Hf$_5$TaAg$_2$ [P$\bar{4}$m2], [001] axis strained uniaxially by +1.2% by r²SCAN+SOC -> theoretical band gap E$_g$ 0.0 eV
C$_{18}$H$_{12}$N$_4$ [P$\bar{1}$], under 1.5 GPa by HISS -> m$_e$* 1.06 m0
lithium nitridoferrate(II) [Immm] by GGA-PBEsol (remark: doubtful: this method may have relaxed the cell to another structure than the given one) -> lattice parameter a 3.352 Å, cell parameter along the b axis 5.110 Å, cell parameter along the c axis 9.651 Å, volumetric mass density 2.243 g cm⁻³, mean NN distance 1.907 Å
MnGeS$_4$ [C2/m] by rVV10 -> theoretical band gap E$_g$ 0.0 eV
SnGe4Si7 [Cm], -3% biaxial strain in the (010) plane by PET-OMat-S (machine-learned potential) -> volume per atom 22 Å³ per atom
HfZr$_3$Co$_4$Pd$_4$In$_4$ [P$\bar{4}$3m] by GGA-PBEsol -> density of states within about 0.4 eV of the Fermi energy 0.748 states/eV per atom, spin polarisation near the Fermi level -11.85 %, highest spin magnetic moment among all atomic sites 0.742 μ_B
AlSiO3 [P-31m], +2% uniaxial strain along [1-100] by HSE06+BSE -> E$_{opt}$ (first bright exciton) 5.771 eV, index of refraction at 589 nm (excitons included) 1.848
Li$_2$IrBr$_2$Cl$_4$ [P$\bar{1}$] by r²SCAN+D3(BJ) -> maximum first-shell bond length around bromine 2.733 Å
Mn$_3$FeSn$_2$F$_{12}$ [C2] by rev-vdW-DF2+U -> highest spin magnetic moment among all atomic sites 4.683 μ_B
C$_4$H$_6$N$_6$Se$_3$ [C2/c] by PBE0 -> theoretical direct band gap 2.768 eV
Sn5Ge2Si3 [Imm2] by r²SCAN -> lattice parameter a 4.251 Å, cell parameter along the b axis 4.271 Å, cell parameter along the c axis 30.49 Å, volumetric mass density 4.939 g cm⁻³, mean NN distance 2.580 Å
CH$_3$F [P2$_1$/c], under 4 GPa by DFT-LDA (remark: doubtful: the cells may differ in a second way, such as a distortion that only some of them made, so their differences needn't come from the stated change) -> volume per atom 7 Å³ per atom